formula  system  theory  Seebeck coefficient (1e+18 cm⁻³ doping, 600 K) [uV/K]  Seebeck coefficient (1e+19 cm⁻³ doping, 600 K) [uV/K]  Seebeck coefficient (1e+20 cm⁻³ doping, 600 K) [uV/K]  Seebeck coefficient (1e+21 cm⁻³ doping, 600 K) [uV/K]
scheelite-type ReAgO4  p-type conduction  HSE06 + SOC  835  637  438  239